Crystal	Space group	Case	Method	Remark	Result
arsenopyrite-type RuSbTe	-	substitutional oxygen impurity at the tellurium site (OTe), in the growth that favours it most	r2SCAN with HSE06 band edges	further charges may be stable	formation energy with Fermi level at valence band top (charge +4) 2.90 eV; formation energy with Fermi level at valence band top (charge +3) 2.50 eV; formation energy with Fermi level at valence band top (charge +2) 2.21 eV; formation energy with Fermi level at valence band top (charge +1) 2.34 eV; formation energy with Fermi level at valence band top (charge 0) 2.77 eV; formation energy with Fermi level at valence band top (charge -2) 4.43 eV
BaBi2O4	C2/m	hydrogen interstitial defect (H(i)), in the growth that favours it most	r2SCAN+rVV10 with HSE06 band edges	-	formation energy with Fermi level at valence band top (charge +1) -1.92 eV; formation energy with Fermi level at valence band top (charge -1) 4.40 eV